We ran r²SCAN+rVV10 on a single Mo adatom on the Cu_0.75Au_0.25 top layer of Cu(100) (remark: this method missed its lab check on metal adatoms; the adatom is metastable, as it's lower once it enters or rearranges the surface; the added element's arrangement is assumed) and found that its adsorption energy referenced to the isolated gas-phase atom (negative if bound) is -2.634 eV.